DFT results

Calculations on Ti4CoPd (space group P4/mmm) with SOGGA yield a volume per atom of 14.5 Å³ per atom.
With PBEsol, we obtain for orthorhombic BaHf2O6Pb (space group No. 25) (remark: without LO-TO splitting) a highest phonon wavenumber at q = 0 (without LO–TO splitting) of 741 cm^-1.
Calculations on monoclinic AgLa2OP2 (space group No. 12) with PBEsol yield a unit cell dimension a of 14.94 Å, a lattice parameter b of 4.307 Å, a lattice parameter c of 10.11 Å, a mass per unit volume of 6.313 g/cm^3, an average nearest-neighbor distance of 2.380 Å and a β angle of the conventional unit cell of 131.4 deg.
With PBEsol, we obtain for Ta5V4Co (space group P4/mmm) a density of states within about 0.2 eV of the Fermi energy of 1.298 states/eV per atom.
With rVV10, we obtain for rhombohedral MoSSe9Ta4 (space group No. 160) ((0001) biaxial strain, ε = +1.2%) a volume per atom of 22.6 Å³ per atom.
With HSE06, we obtain for rhombohedral Ag2AlCl6Na (space group No. 146) (P = 6 GPa) a volume per atom of 19.8 Å³ per atom.
With r2SCAN, we obtain for gillespite-type CrO10Si4Sr an incompressibility of 99 GPa.
Calculations on cubic H6MnNaTl (space group No. 216) with rSCAN (remark: not the ground state; doubtful: it includes the strain energy of another functional's geometry) yield a ΔH_f of 0.04 eV per atom.
With PET-OMat-S+D3(BJ) (machine-learned potential), we obtain for orthorhombic GaLiSe2 (space group No. 72) a ΔH_f of -0.83 eV per atom.
With HSE06, we obtain for LN-type O3SnZn ((11-20) biaxial strain, ε = +0.75%) a calculated min. direct gap of 3.050 eV, an E_strain of 1.097 meV atom⁻¹ and an average in-plane stress (tensile positive) of 2.310 GPa. In the lab, unstrained O3SnZn (R3c) shows a band gap of 3.4 eV.
Calculations on ZrIrAs (space group P4/nmm) with r²SCAN+SOC yield a calculated VBM–CBM gap of 0.00 eV.
Calculations on cubic CuRu7 (space group No. 225) with PBEsol+DMFT yield a calculated VBM–CBM gap of 0.00 eV.
Calculations on hexagonal CaInSn (space group No. 194) with WC (remark: doubtful) yield a density of states within about 0.2 eV of the Fermi energy of 0.357 states/eV per atom.
Calculations on rhombohedral HfO10SnZr3 (space group No. 160) with HSE06 yield a calculated min. direct gap of 4.737 eV.
Calculations on cubic Kr (space group No. 225) with MACE-MPA-0+D3(BJ) (machine-learned potential) yield a volume per atom of 48.9 Å³ per atom.
Calculations on Ba2NbMoO6 (space group Fm-3m) (at 10 GPa) with LDA (remark: not the ground state) yield a net magnetic moment μ of 0.00 μB per atom.